{"compound": "amorphous InGaZnO₄ with a low mass density of 4.75 g cm⁻³", "system": "O atom (bonded to 1 Ga and 2 Zn; 3.74 Å from the defect) at an O vacancy holding one H (charge +1; as H on metal; the missing O was bonded to 3 In; nearest metals In at 1.9 Å, In at 2.1 Å, In at 2.1 Å, Zn at 3.2 Å and Zn at 3.4 Å)", "method": "r2SCAN", "remark": "not checked against measurements; a learned potential made the glass; without the cell's charged background, about 0.2 eV higher per unit of positive charge; with the core hole its sign may differ", "O 1s BE shift (initial state only) vs. mean O BE of the defect-free film [eV]": -0.31, "initial-state O 1s core-level binding energy shift relative to the same atom in the defect-free structure [eV]": 0.09}